Computed values

When a sheet of MoW2SeS5 is calculated with Stillinger-Weber (force field) (remark: doubtful: the cell and its end members may not have kept one structure), the alloy formation energy referenced to the corresponding Mo3SeS5 and W3SeS5 sheets is 0.078 meV/atom.